First-principles data

| formula | case | method | remark | ¹⁷O isotropic hyperfine coupling constant [MHz] | principal ¹⁷O HFCC (smallest in magnitude) [MHz] | ¹⁷O hyperfine principal value (intermediate in magnitude) [MHz] | largest-magnitude principal value of the ¹⁷O hyperfine tensor [MHz] |
|---|---|---|---|---|---|---|---|
| InGaZnO4 (amorphous, low density, 4.75 g/cm³) | O atom (neighbours Zn at 1.86 Å (which has 4 O), Zn at 1.91 Å (4 O), In at 2.05 Å (3 O); 5.09 Å from the defect) at an O vacancy holding one H (charge 0; as H on metal; the missing O was bonded to 1 Ga and 2 Zn; nearest metals Ga at 1.7 Å, Zn at 2.8 Å, Zn at 2.8 Å, In at 3.0 Å and In at 3.6 Å) | LAK on r2SCAN geometries | not checked against measurements; a learned potential made the glass; this form is never the stable one in HSE06 | -59.2 | -48.5 | -48.8 | -80.3 |
| a-GaZnO (Ga:Zn = 5:1) | O atom (neighbours Ga at 1.81 Å (which has 3 O), Ga at 1.88 Å (4 O), Ga at 1.97 Å (5 O); 1.96 Å from the defect) at an O vacancy with one H 2.3 Å away (charge 0; as H on metal; the missing O was bonded to 3 Ga; the metals nearest to the vacant site are Ga at 1.6 Å, Ga at 1.7 Å, Ga at 1.9 Å, Zn at 3.2 Å and Ga at 3.3 Å) | HSE06 on r2SCAN geometries | not checked against measurements; a learned potential made the glass; this form is never the stable one in HSE06 | -38.9 | -22.5 | -23.0 | -71.2 |